Calculated properties

With binary-encounter-Bethe (BEB) theory on G0W0 levels//ωB97X-D3(BJ), we obtain for gaseous Ru(C4H6)(CO)2 (name: (butadiene)dicarbonylruthenium) (remark: not checked against measurements) an electron-impact TICS at 10 eV of 0.723 Å², an electron-impact TICS at 12 eV of 1.97 Å², an electron-impact TICS at 15 eV of 4.15 Å², an electron-impact TICS at 20 eV of 8.87 Å², an electron-impact TICS at 30 eV of 15.9 Å² and an electron-impact TICS at 50 eV of 21.6 Å².
With HSE06 on r2SCAN geometries, we obtain for an H atom (neighbours Zn at 1.60 Å (which has 3 O), In at 2.25 Å (4 O); nearest O at 2.68 and 2.77 Å) at an O vacancy holding one H (charge -1; as H on metal; the missing O was bonded to 2 In and 2 Zn; nearest metals Zn at 1.7 Å, In at 2.2 Å, Zn at 2.3 Å, In at 2.6 Å and Zn at 3.7 Å) in amorphous In-Ga-Zn oxide (In:Ga:Zn = 3:1:1) (remark: such values missed their lab check, which had only other elements; a learned potential made the glass; it may ionize in a larger cell; metals trap two of the electrons, and in HSE06 such forms are almost never as stable as charge +1) a ²H quadrupole coupling constant C_Q of 0.073 MHz and a quadrupole asymmetry parameter η of 0.05.
Calculations on TaF5(ads) → TaF4(ads) + F(ads) on TaSi2(10-12) (Si termination, Cl precoverage 7.9 nm⁻²) (1.53 nm² cell) with harmonic transition-state theory on RPBE//rev-vdW-DF2 (remark: the surface itself rearranges; counts from the reactant's rearranged layer; the top may be too high, as its layer is in a higher form than the reactant's; may include a further rebuilding of the surface; may be too fast, as any rise to the separated fragments isn't counted) yield a log10 of the reactive uptake coefficient at 300 °C, excluding site blocking by the layer of -30.5.
Calculations on the reaction Ru(CH2CHCH2)2(cod)* → Ru(cyclo[CCH2CH2CHCHCH2CH2CH])(CH2CHCH2)2* + H* on Ru(0001) precovered with 1.9 CH2CHCH2 per nm² (1.59 nm² cell, cod: 1,5-cyclooctadiene) with harmonic transition-state theory on rev-vdW-DF2 (remark: this method missed its lab check on clean surfaces' barriers; the barrier may be too high, as the path starts above the reactants' lowest state; may be too fast, as any rise to the separated fragments isn't counted) yield a log10 of the forward rate coefficient in s⁻¹ at 200 °C of 0.7, a log10 of the forward rate coefficient in s⁻¹ at 300 °C of 2.9 and a log10 of the forward rate coefficient in s⁻¹ at 400 °C of 4.4.
Calculations on H3PO4-assisted hydrolysis of the Si–O bond in Si(CH3)F2-OSiH3 (a low-k organosilicate cluster model) in aqueous solution (3 further explicit waters, etchant at 1 mol/L, associative path) with ωB97M-V/SMD//B3LYP-D4 (remark: this method missed its lab check) yield an electronic energy of the product complex relative to the isolated reactants of -21.2 kJ/mol.
With HSE06 on r2SCAN geometries, we obtain for an O atom (bonded to 1 In, 2 Ga and 1 Zn at 1.89 to 2.18 Å) in non-crystalline In–Ga–Zn oxide with [In]:[Ga]:[Zn] = 2:3:1 (defect-free, quenched sample 7) (remark: such values missed their lab check; a learned potential made the glass; the sign means little, as η is near 1) a ¹⁷O quadrupole coupling constant (C_Q) of 2.19 MHz.
With r2SCAN+rVV10 on rescaled r2SCAN geometries, we obtain for F trapped at a vacancy of Ti in Ti2AlN in P63/mmc (F next to 1 Al and 2 Ti, including the vacancy's formation, F taken from F2 gas, removed Ti referred to the pure element) (remark: not checked against measurements) a dissolution energy neglecting zero-point vibrations of 0.03 eV and an energy of dissolution (r2SCAN ZPVE included) of 0.07 eV.
Calculations on the Mo(OH)2Cl3···H2O precursor complex on the gas-phase protolysis pathway to Mo(OH)3Cl2 + HCl (doublet) with ωB97X-D3(BJ) yield an entropy relative to the separated reactants at 298 K and 1 bar of -144.5 J/(mol K), a net Hirshfeld charge on the first reactant moiety of -0.19 e and a net unpaired spin population on the atoms from the first reactant of 0.99.
Calculations on Zn on Sn's site in rutile SnO2 in P42/mnm (net spin 1 μB at charge -1 and 0 μB at charge -2) with HISS + one-dimensional multiphonon theory with HSE06 coupling (remark: other routes probably dominate; depends on where the coupling is taken; such values missed their lab check badly, and real capture can be far faster) yield an electron capture cross section by direct multiphonon emission at 300 K for the defect in charge state -1 of 5.6e-22 cm².
With PBEsol ΔSCF on r2SCAN+rVV10 geometries, we obtain for an N atom (in C6H18AlN3; bonded to 2 C and Al, and to Si of the surface) of reacted Al(NMe2)3 (inserted into a surface Ge-Si bond) on Si0.5Ge0.5(100)-(2×1) with the dangling bond of every dimer atom saturated by one H (coverage 0.82 per nm²) (remark: not checked against measurements; one random arrangement of the alloy; other products may be lower) a N 1s ΔBE vs. N bonded to 2 C and Al in the gas-phase TDMAA monomer of 0.88 eV.
Calculations on gaseous Y(OEt)3 (name: triethoxoyttrium) with ωB97M-V//ωB97X-D3(BJ) (remark: not checked against measurements) yield a first vertical ionization energy of 9.27 eV, an IE_ad of 8.50 eV, an electron affinity (vertical) of 0.12 eV, an adiabatic electron affinity E_ea of 0.36 eV and an anion vertical detachment energy of 0.57 eV.
Calculations on iridium incorporated on the zinc sublattice in wurtzite ZnO with r²SCAN (remark: this charge state isn't settled) yield a QTAIM charge of the Ir atom with the defect in the +1 charge state of 1.29 e.